Simulation summary

TASK run on an O vacancy with added S near the interface of amorphous SiO2 on amorphous InGaZnO4, 3.3 Å into the amorphous InGaZnO4 from interface 1 (remark: one site in one model; a metastable level in HSE06; the glass itself may hold the carrier; the same calculation in HSE06 missed its lab check) finished: +2/+1 trap level above the valence band edge of amorphous InGaZnO4 = 1.52 eV, +1/0 trap level above the valence band edge of amorphous InGaZnO4 = 0.35 eV